| compound | case | theory | remark | Si 2p BE shift referenced to the same crystallographic site in the pristine host [eV] | Si 2p XPS chemical shift vs. the mean of all silicon sites in the defect-free crystal [eV] |
|---|---|---|---|---|---|
| 4H-carborundum | Mg_{Si}–V_{C} complex, 4H polytype, charge 0, on the C site with 4 Si at 1.88 to 1.90 Å and the Si site with 4 C at 1.88 to 1.89 Å, atom: Si with 3 C at 1.85 to 1.86 Å, 2.0 Å from the defect | HSE06 ΔSCF on r2SCAN geometries | such values missed their lab check; the frozen core may make Si's shifts 10 to 20% too large | 0.37 | 0.35 |